With r2SCAN, we obtain for Nb$_{6}$CoRu in Pm-3 a field gradient Vzz (Nb) of 13.3 ×10²¹ V/m², a field gradient's asymmetry (Nb) of 0.34, a quadrupole coupling size (Nb) of 103 MHz, a highest NQR line (Nb) of 17.0 MHz, a field gradient Vzz (Co) of -0.60 ×10²¹ V/m² and a field gradient's asymmetry (Co) of 0.52.
Calculations on Ti5Sn3 in P63/mcm with r2SCAN yield a field gradient Vzz (Sn) of 11.3 ×10²¹ V/m² and a field gradient's asymmetry (Sn) of 0.88.
With r2SCAN+rVV10, we obtain for Rb$_{2}$GeTeSeS in C2/m a field gradient Vzz (Ge) of -8.00 ×10²¹ V/m², a field gradient's asymmetry (Ge) of 0.76, a quadrupole coupling size (Ge) of 37.9 MHz, a highest NQR line (Ge) of 6.02 MHz, a field gradient Vzz (Te) of 68.1 ×10²¹ V/m² and a field gradient's asymmetry (Te) of 0.01.
With r2SCAN, we obtain for Er$_{2}$Cr$_{2}$C$_{3}$ in C2/m a field gradient Vzz (Cr) of 1.48 ×10²¹ V/m², a field gradient's asymmetry (Cr) of 0.39, a quadrupole coupling size (Cr) of 5.37 MHz and a highest NQR line (Cr) of 2.75 MHz.
Calculations on Y$_{3}$AuSe$_{2}$ in Immm with r2SCAN+rVV10 yield a field gradient Vzz (Se) of -0.36 ×10²¹ V/m² and a field gradient's asymmetry (Se) of 0.86.
Calculations on DyNiC$_{2}$ in Amm2 with r2SCAN yield a field gradient Vzz (Ni) of -0.90 ×10²¹ V/m², a field gradient's asymmetry (Ni) of 0.74, a quadrupole coupling size (Ni) of 3.54 MHz, a highest NQR line (Ni) of 1.92 MHz, a field gradient Vzz (C) of -2.82 ×10²¹ V/m² and a field gradient's asymmetry (C) of 0.27.
Calculations on Pd3Ag in Pmm2 with r2SCAN yield a field gradient Vzz (Ag) of 1.37 ×10²¹ V/m² and a field gradient's asymmetry (Ag) of 0.62.
With r2SCAN, we obtain for CaSc$_{4}$Se$_{5}$ in C2/m a field gradient Vzz (Ca) of 0.27 ×10²¹ V/m², a field gradient's asymmetry (Ca) of 0.22, a quadrupole coupling size (Ca) of 0.270 MHz and a highest NQR line (Ca) of 0.058 MHz.
With r2SCAN+U, we obtain for ScHfV$_{2}$O$_{6}$ in P1 a field gradient Vzz (Sc) of 2.32 ×10²¹ V/m², a field gradient's asymmetry (Sc) of 0.27, a quadrupole coupling size (Sc) of 12.3 MHz, a highest NQR line (Sc) of 2.62 MHz, a field gradient Vzz (Hf) of 8.55 ×10²¹ V/m² and a field gradient's asymmetry (Hf) of 0.28.
With r2SCAN, we obtain for Ra2BiF8 in Imm2 a field gradient Vzz (Ra) of -8.52 ×10²¹ V/m², a field gradient's asymmetry (Ra) of 0.82, a field gradient Vzz (Bi) of -15.6 ×10²¹ V/m², a field gradient's asymmetry (Bi) of 0.62, a quadrupole coupling size (Bi) of 159 MHz and a highest NQR line (Bi) of 25.6 MHz.
Calculations on cesium hexafluoroaurate in R-3 with r2SCAN yield a field gradient Vzz (Cs) of 1.23 ×10²¹ V/m², a field gradient's asymmetry (Cs) of 0.00, a quadrupole coupling size (Cs) of 0.102 MHz, a highest NQR line (Cs) of 0.022 MHz, a field gradient Vzz (F) of 29.0 ×10²¹ V/m² and a field gradient's asymmetry (F) of 0.04.
Calculations on Cr4SnGeN2 in P-6m2 with r2SCAN yield a field gradient Vzz (N) of -0.14 ×10²¹ V/m², a field gradient's asymmetry (N) of 0.00, a quadrupole coupling size (N) of 0.069 MHz and a highest NQR line (N) of 0.052 MHz.